Simulation summary

Pt4S3Se5 (P3m1, No. 156); PBE+D3(BJ); E_form -0.40 eV atom⁻¹